Relaxed structures from a DFT study of these cases:
- an As vacancy with added F near the interface of Al2O3 on cation-terminated In0.5Ga0.5As(001)
- an As vacancy near the interface of Al2O3 on cation-terminated In0.5Ga0.5As(001)

They can include metastable forms and reference structures, such as a clean host or a free molecule. Learned potentials proposed many of the starting structures, and made any amorphous part.

A periodic cell (Al58As47FGa28H2In28O98), relaxed in r2SCAN:
262
Lattice="11.849 0 0 0 11.7451 0 0.4268 0.5867 31.418" pbc="T T T"
In 6.539 5.63 0.02
In 0.48 0.119 0.056
Ga 9.111 3.141 0.105
O 7.878 10.592 0.14
Ga 2.674 3.325 0.249
In 11.454 6.596 0.275
In 6.142 0.068 0.461
Ga 2.917 9.175 0.849
Ga 8.986 9.276 0.849
As 4.388 4.76 1.517
As 7.653 1.825 1.656
As 10.26 4.723 1.667
As 7.535 7.478 1.743
As 1.684 1.681 1.827
As 1.555 7.482 1.831
As 10.553 10.795 1.877
As 4.422 10.643 2.003
In 0.051 3.229 3.123
In 5.925 3.282 3.073
Ga 9.024 0.38 3.217
Ga 3.108 6.1 3.188
Ga 8.883 6.09 3.243
In 5.998 8.975 3.278
In 0.081 9.13 3.31
Ga 3.006 0.361 3.394
As 1.684 4.66 4.628
As 7.631 10.561 4.614
As 4.457 1.819 4.713
As 10.303 1.858 4.71
As 7.515 4.649 4.689
As 4.329 7.611 4.729
As 10.291 7.595 4.669
As 1.679 10.564 4.79
In 6.031 0.264 6.124
Ga 3.03 3.243 6.147
In 0.085 6.148 6.111
Ga 8.949 9.1 6.122
In 11.879 0.329 6.157
Ga 8.912 3.249 6.177
In 5.966 6.153 6.166
Ga 3.017 9.097 6.223
As 1.656 1.787 7.611
As 7.578 1.753 7.635
As 4.368 4.696 7.638
As 10.305 4.716 7.607
As 1.629 7.625 7.642
As 7.564 7.66 7.601
As 4.405 10.58 7.622
As 10.286 10.577 7.606
Ga 3.017 0.307 9.055
Ga 8.938 0.289 9.097
In 5.97 3.223 9.095
In 11.883 3.231 9.086
Ga 3.003 6.16 9.086
Ga 8.939 6.195 9.052
In 5.972 9.107 9.105
In 11.865 9.111 9.087
As 7.571 4.738 10.524
As 4.362 7.619 10.55
As 1.611 10.624 10.515
As 4.383 1.734 10.552
As 10.302 1.759 10.571
As 1.627 4.711 10.551
As 10.275 7.635 10.559
As 7.564 10.579 10.566
Ga 2.96 9.123 11.924
Ga 3.001 3.217 11.954
Ga 8.93 3.273 11.987
In 5.989 6.186 12.04
In 11.896 6.189 12.03
Ga 8.898 9.093 12.027
In 6.012 0.321 12.064
In 11.883 0.293 12.079
As 4.381 4.628 13.425
As 4.334 10.534 13.381
As 1.669 1.811 13.508
As 7.593 1.865 13.493
As 10.27 4.745 13.497
As 7.57 7.63 13.545
As 1.557 7.779 13.455
As 10.251 10.545 13.492
Ga 2.944 6.167 14.637
Ga 8.955 0.355 14.915
In 11.811 3.209 14.914
In 5.892 9.122 14.916
Ga 3.012 11.97 14.86
In 5.936 3.235 15.03
Ga 8.984 6.203 15.069
In 11.656 9.002 15.085
F 1.5 5.049 15.304
As 4.384 7.398 16.315
As 1.583 10.545 16.279
As 7.385 10.803 16.3
As 4.47 1.508 16.353
As 7.666 4.553 16.499
As 10.439 1.603 16.553
As 10.352 7.429 16.715
Ga 8.727 9.114 17.422
Ga 2.873 8.868 17.523
Ga 3.125 2.951 17.726
In 6.424 6.437 17.764
Ga 8.899 2.845 18.026
In 2.049 5.43 18.048
In 0.539 0.382 18.077
O 1.589 7.539 18.158
In 6.102 0.402 18.326
O 7.313 8.196 18.344
O 1.683 2.067 18.629
O 7.889 1.502 18.936
O 4.483 3.269 19.012
O 3.226 9.853 18.962
H 9.616 3.758 19.052
O 8.794 10.131 19.088
O 4.359 0.681 19.616
O 3.555 5.951 19.551
Al 0.911 8.153 19.644
Al 7.292 9.299 19.749
O 0.92 4.602 19.759
O 6.205 5.808 19.802
O 11.367 9.183 19.795
O 5.903 10.36 19.756
Al 4.787 4.754 19.854
O 11.718 11.655 19.982
Al 1.242 2.906 20.115
Al 10.211 10.602 20.102
Al 4.147 10.731 20.115
Al 4.449 2.178 20.629
O 11.865 7.002 20.686
Al 8.075 1.447 20.76
O 11.535 2.473 20.812
O 2.273 8.237 20.833
O 6.341 2.159 20.941
Al 3.218 6.806 21.023
O 9.643 0.493 21.096
O 2.703 2.893 21.122
Al 0.555 5.472 21.226
O 7.275 8.204 21.188
O 4.865 3.994 21.443
Al 6.314 6.7 21.368
O 8.628 3.078 21.518
Al 10.952 8.379 21.451
O 9.586 9.62 21.486
Al 11.488 0.799 21.611
O 3.246 10.57 21.747
Al 10.361 3.257 21.936
Al 6.802 3.654 21.951
O 2.235 5.632 21.973
O 4.665 6.93 21.98
O 7.429 11.904 21.95
O 4.375 1.122 22.211
O 11.018 4.896 22.186
Al 2.182 9.22 22.337
O 1.31 0.901 22.378
O 7.019 5.42 22.376
Al 3.153 4.053 22.462
O 9.875 7.402 22.511
Al 8.482 8.583 22.542
O 0.371 9.09 22.513
Al 6.059 1.047 22.64
Al 9.05 11.461 22.804
Al 2.918 12.024 22.837
O 10.921 11.453 23.043
O 11.082 2.331 23.26
O 6.585 2.671 23.395
Al 10.338 6.003 23.454
O 1.663 3.741 23.604
O 2.901 8.079 23.551
O 4.215 4.748 23.721
O 8.58 9.968 23.724
Al 1.107 2.043 23.784
Al 3.841 6.549 23.822
Al 11.89 10.259 23.829
O 7.607 7.692 23.859
O 8.908 1.154 23.954
O 1.881 10.36 24.017
Al 7.351 5.979 24.055
O 9.02 5.17 24.244
O 2.849 1.278 24.355
O 11.796 6.351 24.415
O 6.242 12.179 24.403
Al 7.406 1.747 24.624
Al 1.226 5.099 24.724
O 5.303 6.801 24.758
Al 10.376 1.669 24.895
Al 2.455 8.973 25.024
Al 8.203 8.936 25.134
O 12.151 1.43 25.23
O 2.663 5.953 25.245
O 11.075 9.564 25.227
Al 5.105 4.653 25.255
O 6.865 4.79 25.265
O 6.393 9.538 25.424
O 9.506 7.574 25.565
Al 8.599 4.13 25.717
Al 11.443 7.772 25.683
O 10.294 3.349 25.783
Al 3.737 1.463 25.883
Al 5.434 8.151 25.907
Al 6.121 11.217 25.882
O 4.678 3.025 25.975
O 7.885 2.514 26.085
O 1.295 8.318 26.156
O 3.764 8.767 26.167
O 9.797 0.495 26.285
O 1.083 4.303 26.309
O 4.615 11.81 26.558
O 8.634 9.703 26.719
Al 10.331 10.504 26.699
Al 0.785 1.047 26.848
O 4.574 5.357 26.909
Al 2.663 5.112 27.019
O 11.19 6.578 27.042
O 2.438 1.498 27.128
Al 11.467 3.666 27.093
Al 9.424 6.652 27.063
O 6.626 7.464 27.085
O 12.14 11.172 27.064
O 6.987 12.053 27.227
O 8.787 5.033 27.261
Al 8.506 1.267 27.378
Al 2.634 8.114 27.553
Al 4.897 3.664 27.742
O 11.594 2.071 27.874
O 1.96 6.471 27.966
Al 7.672 8.83 28.049
Al 5.644 6.328 28.122
O 3.142 3.82 28.215
O 10.858 9.451 28.218
Al 12.154 6.217 28.443
O 4.209 7.581 28.359
Al 5.445 12.119 28.364
O 4.949 2.102 28.491
O 8.868 2.661 28.55
O 6.319 4.608 28.467
O 8.904 7.455 28.48
O 6.101 9.703 28.453
Al 0.393 10.422 28.625
Al 8.063 4.214 28.722
O 11.789 4.505 28.684
O 1.993 9.529 28.666
Al 3.114 1.964 28.765
O 9.26 12.045 28.835
Al 10.572 1.43 29.226
O 3.74 11.908 29.153
Al 5.214 8.562 29.424
Al 10.029 8.473 29.47
O 8.472 9.494 29.537
O 6.19 7.101 29.748
O 11.474 7.188 29.68
O 11.772 11.783 29.717
Al 3.048 10.473 29.752
Al 8.091 11.152 29.795
O 6.538 12.026 29.84
O 1.75 2.144 29.923
Al 0.662 3.546 30.024
O 8.35 4.751 30.437
O 10.917 2.689 30.575
O 4.192 9.372 30.579
H 4.144 3.264 30.702
O 1.504 4.67 31.071
O 10.48 8.803 31.195
O 2.144 10.774 31.231

A periodic cell (Al58As47FGa28H2In28O98), relaxed in r2SCAN:
262
Lattice="11.849 0 0 0 11.7451 0 0.4268 0.5867 31.418" pbc="T T T"
In 0.469 0.126 0.049
In 6.526 5.635 0.017
Ga 9.103 3.146 0.102
O 7.891 10.603 0.123
Ga 2.666 3.329 0.249
In 11.446 6.598 0.268
In 6.149 0.066 0.459
Ga 2.909 9.179 0.843
Ga 8.986 9.28 0.846
As 4.391 4.748 1.533
As 7.661 1.818 1.667
As 10.267 4.717 1.67
As 7.541 7.476 1.749
As 1.686 1.676 1.826
As 1.557 7.477 1.833
As 10.559 10.785 1.888
As 4.431 10.63 2.002
In 0.057 3.219 3.142
In 5.935 3.272 3.095
Ga 9.033 0.368 3.24
Ga 3.111 6.094 3.21
Ga 8.891 6.082 3.253
In 6.007 8.968 3.298
In 0.088 9.118 3.328
Ga 3.016 0.35 3.398
As 7.645 10.544 4.647
As 4.471 1.795 4.732
As 10.32 1.839 4.74
As 1.697 4.64 4.658
As 7.534 4.635 4.709
As 10.304 7.575 4.693
As 4.348 7.598 4.757
As 1.696 10.55 4.804
In 0.091 6.123 6.149
In 6.042 0.244 6.165
In 11.901 0.304 6.193
Ga 3.052 3.214 6.181
Ga 8.93 3.233 6.212
In 5.99 6.136 6.199
Ga 8.964 9.073 6.162
Ga 3.033 9.088 6.255
As 10.318 10.539 7.646
As 7.598 1.733 7.674
As 1.68 1.756 7.658
As 4.404 4.662 7.67
As 10.317 4.689 7.663
As 1.656 7.595 7.667
As 7.592 7.625 7.656
As 4.422 10.561 7.678
Ga 3.041 0.29 9.137
Ga 8.968 0.261 9.127
In 11.912 3.204 9.136
Ga 3.03 6.122 9.114
Ga 8.956 6.16 9.139
In 11.891 9.057 9.136
In 6.012 3.209 9.161
In 5.983 9.064 9.154
As 10.335 1.723 10.614
As 4.393 1.766 10.632
As 1.655 4.695 10.597
As 7.594 4.708 10.644
As 4.394 7.542 10.6
As 10.338 7.569 10.644
As 1.655 10.54 10.576
As 7.597 10.54 10.585
Ga 2.98 8.998 12.001
Ga 8.931 9.049 12.049
In 11.917 0.229 12.096
In 6.05 0.311 12.058
Ga 9.002 3.238 12.078
Ga 3.022 3.271 12.074
In 5.952 6.119 12.185
In 11.957 6.117 12.16
As 4.404 10.463 13.34
As 1.688 1.772 13.52
As 7.609 1.835 13.528
As 10.248 10.523 13.511
As 7.636 7.569 13.581
As 1.629 7.66 13.634
As 10.412 4.615 13.667
As 4.269 4.707 13.689
Ga 3.069 11.91 14.762
In 6.027 9.166 14.899
Ga 9.007 0.369 14.964
In 5.954 3.23 15.045
In 11.795 2.861 15.14
Ga 9.047 6.129 15.117
In 11.629 8.93 15.061
Ga 2.94 6.234 15.222
As 1.548 10.571 16.14
As 4.649 1.276 16.257
As 7.525 10.737 16.319
As 7.694 4.511 16.527
As 4.558 7.676 16.464
As 10.463 1.312 16.723
F 1.992 3.457 16.714
As 10.418 7.371 16.766
Ga 2.867 9.079 17.507
Ga 8.823 9.08 17.5
Ga 3.216 2.377 17.728
In 6.494 6.441 17.747
In 1.868 5.693 17.763
Ga 8.963 2.757 17.989
O 1.581 7.833 18.131
In 6.2 12.054 18.274
O 7.418 8.153 18.401
In 1.049 11.622 18.454
O 1.769 1.816 18.751
O 7.879 1.48 18.94
O 4.323 3.313 18.901
H 9.631 3.695 19.029
O 2.845 10.278 18.966
O 8.729 10.184 19.15
O 3.421 5.989 19.394
O 0.936 4.599 19.534
O 4.418 0.747 19.567
Al 0.89 8.269 19.638
Al 4.661 4.797 19.728
Al 7.235 9.295 19.745
O 5.744 10.245 19.672
O 6.099 5.837 19.754
O 11.295 9.228 19.758
Al 1.239 2.904 20.024
Al 10.166 10.669 20.142
Al 4.08 10.832 20.114
O 11.746 11.621 20.145
Al 4.436 2.244 20.602
O 11.873 7.043 20.606
Al 8.055 1.479 20.745
O 11.545 2.511 20.768
O 2.293 8.318 20.784
O 6.32 2.211 20.909
Al 3.156 6.819 20.916
Al 0.53 5.461 21.036
O 9.63 0.539 21.111
O 2.661 2.916 21.092
O 7.22 8.225 21.198
O 4.804 4.039 21.332
Al 6.247 6.712 21.32
Al 10.92 8.401 21.418
O 8.608 3.113 21.485
O 9.572 9.656 21.515
Al 11.474 0.864 21.681
O 3.234 10.617 21.749
O 2.175 5.631 21.841
Al 10.349 3.284 21.869
Al 6.783 3.69 21.9
O 4.589 6.937 21.907
O 7.39 11.921 21.91
O 11.02 4.922 22.072
O 4.354 1.161 22.168
O 6.987 5.449 22.323
Al 2.169 9.253 22.328
O 1.306 0.932 22.401
Al 3.109 4.097 22.4
O 9.85 7.406 22.459
Al 8.452 8.599 22.534
O 0.352 9.114 22.468
Al 6.036 1.085 22.612
Al 9.017 11.478 22.804
Al 2.913 12.069 22.837
O 10.887 11.488 23.093
O 11.063 2.333 23.194
O 6.558 2.711 23.354
Al 10.354 6 23.376
O 2.87 8.096 23.526
O 1.646 3.78 23.576
O 4.194 4.78 23.653
O 8.534 9.987 23.72
Al 1.123 2.082 23.784
Al 3.82 6.578 23.771
O 7.596 7.698 23.849
Al 11.865 10.263 23.812
O 8.867 1.192 23.924
Al 7.385 5.979 23.995
O 1.853 10.364 24.004
O 9.035 5.163 24.174
O 6.214 0.47 24.374
O 2.854 1.311 24.351
O 11.775 6.362 24.381
Al 7.37 1.793 24.599
Al 1.211 5.123 24.704
O 5.262 6.82 24.732
Al 10.36 1.671 24.852
Al 2.429 8.978 25.011
Al 8.179 8.943 25.129
O 12.139 1.477 25.21
Al 5.089 4.716 25.209
O 6.863 4.822 25.213
O 2.655 5.967 25.212
O 11.052 9.561 25.206
O 6.368 9.554 25.406
O 9.482 7.58 25.557
O 10.285 3.361 25.745
Al 8.598 4.148 25.683
Al 11.417 7.774 25.665
Al 3.741 1.496 25.877
O 4.673 3.068 25.934
Al 5.411 8.163 25.89
Al 6.108 11.239 25.853
O 7.866 2.542 26.062
O 1.271 8.321 26.14
O 3.74 8.783 26.15
O 9.783 0.505 26.244
O 1.071 4.322 26.285
O 4.607 11.831 26.537
O 8.618 9.715 26.706
Al 10.315 10.514 26.679
Al 0.775 1.065 26.823
O 4.567 5.387 26.885
Al 2.655 5.129 26.996
O 11.175 6.58 27.024
O 12.124 11.189 27.035
O 2.429 1.515 27.109
Al 11.454 3.678 27.067
Al 9.408 6.663 27.054
O 6.611 7.483 27.067
O 8.777 5.042 27.234
O 6.979 12.069 27.198
Al 8.5 1.281 27.347
Al 2.622 8.131 27.542
Al 4.895 3.686 27.705
O 11.579 2.083 27.848
O 1.95 6.484 27.945
Al 7.66 8.845 28.04
Al 5.634 6.346 28.109
O 3.14 3.837 28.186
O 10.851 9.461 28.198
O 4.199 7.601 28.345
O 4.943 2.117 28.447
O 6.313 4.625 28.439
Al 12.144 6.225 28.426
O 6.092 9.719 28.447
Al 5.445 12.133 28.35
O 8.862 2.671 28.522
O 8.892 7.465 28.471
O 1.986 9.552 28.648
Al 12.233 10.439 28.6
Al 3.109 1.982 28.747
Al 8.055 4.222 28.703
O 11.785 4.512 28.663
O 9.259 12.054 28.8
O 3.74 11.925 29.142
Al 10.565 1.444 29.206
Al 5.204 8.576 29.415
Al 10.023 8.485 29.457
O 8.469 9.51 29.519
O 6.178 7.111 29.739
O 11.468 7.196 29.666
Al 3.041 10.492 29.742
O 11.767 11.797 29.698
Al 8.096 11.169 29.779
O 6.544 12.049 29.825
O 1.742 2.156 29.903
Al 0.654 3.557 30.011
O 8.34 4.749 30.423
O 10.908 2.698 30.557
O 4.181 9.384 30.567
H 4.131 3.278 30.687
O 1.498 4.675 31.062
O 10.474 8.809 31.182
O 2.141 10.787 31.224

A periodic cell (Al58As47FGa28H2In28O98), relaxed in r2SCAN:
262
Lattice="11.849 0 0 0 11.7451 0 0.4268 0.5867 31.418" pbc="T T T"
In 6.527 5.635 0.02
In 0.47 0.128 0.05
Ga 9.102 3.147 0.104
O 7.884 10.599 0.128
Ga 2.665 3.334 0.253
In 11.447 6.594 0.271
In 6.143 0.065 0.461
Ga 2.906 9.179 0.843
Ga 8.982 9.277 0.848
As 4.384 4.755 1.532
As 7.652 1.821 1.663
As 10.257 4.719 1.671
As 7.531 7.478 1.749
As 1.677 1.681 1.827
As 1.55 7.481 1.832
As 10.551 10.789 1.885
As 4.42 10.635 2.002
In 11.89 3.219 3.141
In 5.921 3.271 3.091
Ga 9.02 0.369 3.234
Ga 3.098 6.097 3.208
Ga 8.877 6.083 3.253
In 5.992 8.969 3.294
In 0.074 9.12 3.325
Ga 3.001 0.352 3.397
As 7.627 10.548 4.639
As 4.453 1.799 4.729
As 10.3 1.842 4.736
As 1.676 4.646 4.651
As 7.515 4.638 4.705
As 10.287 7.579 4.689
As 4.329 7.603 4.753
As 1.678 10.555 4.801
In 11.918 6.126 6.145
In 6.021 0.244 6.158
In 11.878 0.307 6.185
Ga 3.026 3.219 6.17
Ga 8.906 3.234 6.206
In 5.966 6.137 6.191
Ga 8.942 9.077 6.152
Ga 3.011 9.092 6.251
As 1.653 1.764 7.647
As 7.564 7.633 7.643
As 10.29 10.546 7.635
As 7.57 1.737 7.668
As 4.37 4.669 7.657
As 10.29 4.694 7.655
As 1.63 7.603 7.662
As 4.397 10.567 7.673
Ga 3.011 0.299 9.124
Ga 8.937 0.262 9.119
In 5.967 3.209 9.143
In 11.881 3.207 9.127
Ga 3.001 6.128 9.106
Ga 8.923 6.166 9.123
In 5.955 9.066 9.147
In 11.861 9.067 9.125
As 10.301 1.725 10.603
As 4.355 1.77 10.625
As 1.625 4.698 10.585
As 7.536 4.722 10.614
As 4.363 7.548 10.594
As 10.301 7.58 10.624
As 7.562 10.547 10.579
As 1.624 10.554 10.561
Ga 8.927 3.238 12.027
Ga 2.947 9.012 11.985
Ga 8.897 9.055 12.038
In 11.893 0.239 12.091
In 6.008 0.312 12.053
Ga 2.994 3.282 12.071
In 11.93 6.138 12.129
In 5.907 6.117 12.187
As 4.356 10.476 13.341
As 1.651 1.798 13.535
As 7.562 1.845 13.514
As 10.218 10.53 13.498
As 10.312 4.656 13.583
As 7.592 7.582 13.569
As 1.593 7.68 13.607
As 4.221 4.716 13.693
Ga 3.019 11.914 14.781
Ga 8.962 0.37 14.942
In 5.984 9.173 14.897
In 11.591 2.845 14.984
In 5.9 3.227 15.048
In 11.594 8.93 15.046
Ga 8.991 6.139 15.108
Ga 2.84 6.23 15.223
As 4.665 1.22 16.247
As 1.515 10.557 16.15
As 7.528 10.71 16.313
As 4.524 7.657 16.44
As 7.651 4.513 16.521
As 10.427 1.325 16.695
As 10.408 7.347 16.747
F 2.413 3.653 16.947
Ga 2.865 9.07 17.5
Ga 8.828 9.061 17.498
In 6.464 6.452 17.746
Ga 3.356 2.297 17.84
In 1.85 5.676 17.769
Ga 8.936 2.768 17.976
O 1.59 7.825 18.141
In 6.23 12.029 18.271
O 7.412 8.152 18.402
In 1.08 11.618 18.465
O 1.794 1.815 18.744
O 7.883 1.476 18.949
O 4.468 3.261 18.964
H 9.621 3.699 19.013
O 2.863 10.274 18.96
O 8.744 10.173 19.148
O 3.437 5.942 19.391
O 0.938 4.599 19.538
O 4.417 0.747 19.563
Al 0.901 8.261 19.646
O 5.762 10.251 19.681
Al 4.701 4.779 19.753
O 6.118 5.844 19.763
O 11.309 9.224 19.766
Al 7.249 9.291 19.75
Al 1.261 2.903 20.019
Al 10.181 10.665 20.142
Al 4.092 10.828 20.114
O 11.76 11.62 20.141
Al 4.481 2.236 20.626
O 11.883 7.039 20.616
Al 8.074 1.473 20.754
O 11.568 2.511 20.77
O 2.312 8.303 20.781
O 6.345 2.193 20.942
Al 3.173 6.799 20.903
Al 0.54 5.457 21.044
O 9.648 0.537 21.11
O 2.691 2.922 21.082
O 7.234 8.227 21.205
Al 6.264 6.712 21.33
O 4.838 4.037 21.368
Al 10.933 8.399 21.425
O 8.626 3.11 21.492
O 9.586 9.657 21.52
Al 11.494 0.862 21.68
O 3.244 10.609 21.745
O 2.189 5.625 21.842
Al 10.367 3.28 21.872
Al 6.801 3.686 21.922
O 4.6 6.929 21.905
O 7.414 11.908 21.92
O 11.032 4.919 22.08
O 4.377 1.142 22.178
O 7.005 5.45 22.335
Al 2.188 9.241 22.323
O 1.327 0.933 22.399
Al 3.128 4.094 22.406
O 9.863 7.406 22.465
Al 8.466 8.6 22.541
O 0.372 9.11 22.471
Al 6.061 1.075 22.624
Al 9.039 11.473 22.807
Al 2.927 12.057 22.845
O 10.909 11.485 23.089
O 11.081 2.329 23.196
O 6.577 2.706 23.374
Al 10.364 5.999 23.382
O 2.887 8.095 23.529
O 1.661 3.777 23.578
O 4.202 4.779 23.667
O 8.555 9.986 23.728
Al 1.139 2.08 23.786
Al 3.832 6.576 23.776
Al 11.884 10.262 23.814
O 8.887 1.187 23.93
O 7.608 7.701 23.855
Al 7.394 5.984 24.007
O 1.874 10.368 24.002
O 9.045 5.168 24.184
O 6.235 0.462 24.384
O 2.869 1.31 24.354
O 11.787 6.362 24.383
Al 7.391 1.783 24.612
Al 1.223 5.122 24.706
O 5.278 6.822 24.732
Al 10.376 1.673 24.858
Al 2.445 8.98 25.012
Al 8.193 8.944 25.134
O 12.154 1.476 25.213
Al 5.102 4.711 25.216
O 6.875 4.823 25.223
O 2.663 5.972 25.216
O 11.068 9.563 25.207
O 6.382 9.554 25.411
O 9.495 7.583 25.561
O 10.298 3.362 25.746
Al 8.61 4.149 25.689
Al 11.431 7.776 25.667
Al 3.751 1.496 25.883
O 4.685 3.067 25.942
Al 5.424 8.163 25.892
Al 6.12 11.236 25.864
O 7.882 2.542 26.071
O 1.285 8.325 26.14
O 3.754 8.784 26.152
O 9.796 0.507 26.252
O 1.082 4.323 26.288
O 4.618 11.832 26.543
O 8.63 9.718 26.71
Al 10.328 10.515 26.682
Al 0.785 1.068 26.829
O 4.576 5.388 26.887
Al 2.665 5.133 26.999
O 11.188 6.583 27.026
O 12.136 11.191 27.039
O 2.439 1.519 27.114
Al 11.465 3.681 27.07
Al 9.421 6.665 27.058
O 6.622 7.483 27.069
O 8.791 5.043 27.238
O 6.989 12.072 27.205
Al 8.511 1.282 27.355
Al 2.632 8.134 27.543
Al 4.903 3.688 27.711
O 11.587 2.086 27.851
O 1.959 6.488 27.948
Al 7.67 8.846 28.043
Al 5.643 6.348 28.111
O 3.149 3.842 28.19
O 10.861 9.464 28.202
O 4.208 7.603 28.346
O 6.323 4.628 28.441
Al 12.154 6.229 28.43
O 6.102 9.719 28.449
Al 5.45 12.138 28.354
O 4.95 2.122 28.455
O 8.874 2.674 28.529
O 8.902 7.466 28.474
O 1.995 9.554 28.648
Al 0.394 10.442 28.604
Al 8.065 4.225 28.706
O 11.792 4.516 28.665
Al 3.116 1.988 28.753
O 9.264 12.057 28.81
O 3.746 11.93 29.146
Al 10.57 1.449 29.209
Al 5.212 8.578 29.418
Al 10.031 8.487 29.46
O 8.478 9.512 29.522
O 6.185 7.113 29.74
O 11.477 7.2 29.668
Al 3.048 10.495 29.743
O 11.773 11.801 29.699
Al 8.098 11.17 29.783
O 6.546 12.05 29.828
O 1.747 2.162 29.905
Al 0.657 3.561 30.015
O 8.343 4.753 30.426
O 10.912 2.702 30.561
O 4.186 9.386 30.569
H 4.129 3.278 30.692
O 1.498 4.683 31.064
O 10.473 8.805 31.188
O 2.141 10.787 31.221
